Within r2SCAN, La<sub>6</sub>NO<sub>5</sub> (C2/m, No. 12) is found to have a theoretical energy band gap of 0.00 eV.
Within HISS, Y<sub>2</sub>ScN<sub>3</sub> (Immm, No. 71) (remark: doubtful) is found to have an effective mass of electrons of 0.27 m_0.